Sr2Al (C2/m) | r2SCAN meta-GGA | states at the Fermi level 0.50 per eV per atom